First-principles data

When orthorhombic NaNiV₂O₆ (Immm) is calculated with r2SCAN (remark: the magnetic order is undecided), the magnetic moment per atom is 0.10 μ_B/atom. We ran r2SCAN on Fe3Ga3O6(BO3)2 (P21/m) and found that its magnetic moment per atom is 0.00 μ_B/atom. We ran r2SCAN on tetragonal RuOCl₂F (P4₂/mnm) and found that its magnetic moment per atom is 0.00 μ_B/atom. When hexagonal KPb₂ (P6₃/mmc) is calculated with r2SCAN, the magnetic moment per atom is 0.00 μ_B/atom. When cubic NaAgSe (F4̄3m) is calculated with r2SCAN, the magnetic moment per atom is 0.00 μ_B/atom. When tetragonal HfZrO₂S₂ (P4mm) is calculated with r2SCAN+rVV10, the magnetic moment per atom is 0.00 μ_B/atom. We ran r2SCAN on rhombohedral Ga₆P₇H₃ (R3) and found that its magnetic moment per atom is 0.00 μ_B/atom. We ran r2SCAN on rhombohedral CsIrS₂ (R3̄m) and found that its magnetic moment per atom is 0.00 μ_B/atom.